DFT results

We ran r2SCAN on trigonal K$_{3}$BaY$_{3}$Te$_{7}$ (P3m1) and found that its bulk modulus is 29 GPa.

When orthorhombic Dy$_{2}$MgS$_{4}$ (Cmc2$_{1}$) is calculated with PBEsol (remark: 4f levels left out), the calculated band gap is 1.11 eV. In the lab, Dy2MgS4 (monoclinic) shows a band gap of 2.38 eV (single crystal).

When tetragonal MnRhCuAl$_{2}$ (I4mm) is calculated with r2SCAN, the shear modulus is 71 GPa and the Young's modulus is 183 GPa.

We ran r2SCAN on Th11Os8Ta2B2O20 (P4/mmm) and found that its volume is 14.8 Å³ per atom.

We ran PBEsol on tetragonal ScVN$_{2}$ (I4$_{1}$/amd) and found that its largest atomic moment is 0.68 μB, its magnetisation is 0.00 T, its size of the spin polarisation at Fermi level is 0.00 % and its lead of parallel spins over the best other order is -12 meV per magnetic atom.

We ran r²SCAN+U+rVV10 on rhombohedral Cr$_{2}$SnO$_{5}$ (R$\bar{3}$m) and found that its net magnetic moment is 0.00 μB per atom.

When CeTiGe2 (I41/amd) is calculated with r2SCAN (remark: the magnetic order is undecided), the net magnetic moment is 0.02 μB per atom.

We ran r2SCAN on the (20$\bar{2}$1) surface of hexagonal Mn$_{3}$Al (P6$_{3}$/mmc) and found that its work function is 4.34 eV.

We ran r2SCAN on triclinic Sr$_{2}$MgAlN$_{3}$ (P$\bar{1}$) and found that its formation energy is -1.07 eV per atom.

We ran r²SCAN+U on monoclinic Lu$_{3}$NiFe$_{2}$O$_{9}$ (Cc) (remark: the magnetic order is undecided) and found that its net magnetic moment is 0.07 μB per atom.

When monoclinic Sr$_{5}$CoP$_{4}$ (P2$_{1}$/m) is calculated with r2SCAN, the formation energy is -1.05 eV per atom.

We ran r²SCAN+rVV10 on Ni2InSb3 (P-6m2) and found that its net magnetic moment is 0.00 μB per atom.

When Sc2V5Fe4Ni2Sb7 (I-4m2) is calculated with PBEsol, the bulk modulus is 142 GPa.

We ran r²SCAN+U on monoclinic iron antimonate (P2$_{1}$/c) and found that its shear modulus is 105 GPa and its Young's modulus is 268 GPa.

We ran r2SCAN on trigonal AuSn$_{5}$Ge (P3m1) and found that its volume is 29.8 Å³ per atom.

We ran r2SCAN on triclinic Sr$_{3}$CoNbN$_{4}$ (P$\bar{1}$) and found that its largest atomic moment is 1.73 μB, its magnetisation is 0.00 T and its lead of parallel spins over the best other order is -4 meV per magnetic atom.

When monoclinic Mg$_{6}$MnV$_{2}$O$_{9}$ (C2/m) is calculated with r²SCAN+U, the calculated band gap is 2.29 eV.

We ran r²SCAN+rVV10 on monoclinic MgAl$_{2}$TeSe$_{3}$ (P2/m) and found that its volume is 25.9 Å³ per atom.

When the (001) surface of tetragonal Mn$_{2}$BeSi$_{3}$ (P4mm) (spin-paired calculation) is calculated with r2SCAN (remark: may be polar), the surface energy is 2.62 J/m².

When orthorhombic Mn$_{3}$SiO$_{8}$ (Pmc2$_{1}$) is calculated with r²SCAN+U, the gain of a spin spiral over the lowest collinear order is 0.0 meV per magnetic atom, the share of a twist's cost that competing couplings take away is 20 %, the angle from collinear of the spiral's nearest spins that turn is 0.00 ° and the twist of the spin spiral is 0 ° per nm.

When triclinic Ga$_{5}$C$_{4}$ (P$\bar{1}$) is calculated with r2SCAN, the density is 5.02 g/cm³, the energy above competing phases is 82 meV/atom, the cohesive energy is 4.88 eV/atom and the states at Fermi level is 0.21 per eV per atom.

We ran r²SCAN+rVV10 on monoclinic AgCo$_{2}$InTe$_{6}$ (Cm) and found that its net magnetic moment is 0.00 μB per atom.

When cubic Fe$_{3}$ScO$_{6}$ (Ia$\bar{3}$) is calculated with r²SCAN+U, the calculated least direct gap is 2.33 eV.

We ran r²SCAN with spin-orbit coupling in second variation on tetragonal Co$_{5}$Al$_{4}$Si (P4/mmm) and found that its orbital moment of the most magnetic atom in r2SCAN is 0.015 μB.

We ran r2SCAN on Ce2MnSe4 (P21) and found that its lead of the best altermagnetic order over the best other is 0.0 meV per magnetic atom.

We ran r²SCAN+U on BaFe(AsO4)2 (C2/m) and found that its density is 4.60 g/cm³ and its energy above competing phases is 65 meV/atom.

We ran r²SCAN+rVV10 on Bi2PoTe2 (C2/m) and found that its density is 8.25 g/cm³, its energy above competing phases is -2 meV/atom and its cohesive energy is 2.75 eV/atom.

When trigonal ScIn$_{3}$O$_{3}$ (P$\bar{3}$m1) is calculated with r2SCAN, the volume is 16.6 Å³ per atom.

We ran r2SCAN on triclinic palladium aluminate (P$\bar{1}$) and found that its net magnetic moment is 0.00 μB per atom.

We ran r2SCAN on monoclinic Sr$_{3}$Cu$_{2}$O$_{4}$ (C2/c) and found that its volume is 15.4 Å³ per atom.

When tetragonal LaFeAl (P4/nmm) is calculated with r²SCAN+rVV10, the largest atomic moment is 2.55 μB, the magnetisation is 0.00 T, the size of the spin polarisation at Fermi level is 0.00 % and the lead of parallel spins over the best other order is -103 meV per magnetic atom.

When YRuGaSb3 (I4/mmm) is calculated with r²SCAN+rVV10, the volume is 22.9 Å³ per atom.